With DFT-r2SCAN, we obtain for F at the Σ5 (210)/[001] symmetric tilt GB in body-centred cubic Mo (one solute per 0.89 nm² of boundary area) (remark: not checked against measurements) a surface binding energy of the solute relative to a substitutional site in bulk Mo, negative for binding, at the most stable site on either fracture surface of -5.96 eV.